Computed values

With DFT-r2SCAN, we obtain for H interstitial in low-density amorphous InGaZnO₄ (5.24 g/cm³) (q = +1, H attached to an O that binds Zn at 2.03 Å, 2.11 Å and 2.12 Å, with the second-nearest O 2.15 Å from H) (remark: a learned potential made the glass; this method's wavenumbers just missed their lab check) a ν_O-H (harmonic) of 3626 cm^-1, a d(O–H) of 0.971 Å and a q_Bader(H) of 0.58 e.